OH-terminated α-cristobalite SiO2(101) with 4.9 single Si-OH groups per nm², band of the symmetric Al-C stretch of CH3 bonded to Al (one mode per cell) at the reacting site after the step Hf-O-H* + AlMe3 → Hf-O-AlMe2* + CH4 (earlier: HfCl4 binds at O-H and loses Cl as HCl, then H2O replaces the grafted group's Cl with OH, releasing HCl (three times)), 1.6 nm² cell
functional: PBEsol
remark: not checked against measurements; the product may have lower forms; rough, from few k-points
integrated IR absorption intensity per cell, summed over both in-plane polarisations: 27 km/mol

monoclinic HfO2 (P21/c), La on Hf's site next to W on Hf's site, charge -2, spin 3/2, about C1 symmetry
functional: HSE06
total net spin on hafnium atoms: 0.10 electrons
total net spin on lanthanum atoms: 0.01 electrons
total net spin on oxygen atoms: 0.65 electrons
total net spin on tungsten atoms: 2.24 electrons